DFT results

* K3NaCr2O8 (P-3m1): r²SCAN theoretical minimum vertical gap between the valence and conduction bands 3.32 eV
* TlAsTe$_{2}$ (Cc, No. 9): HSE theoretical minimum vertical gap between the valence and conduction bands 1.47 eV
* InSnSbO6 (P312): HSE theoretical minimum vertical gap between the valence and conduction bands 2.41 eV, density 7.03 g/cm^3, energy relative to competing phases 123 meV atom⁻¹
* HgUO4 (R-3m): HSE theoretical minimum vertical gap between the valence and conduction bands 3.47 eV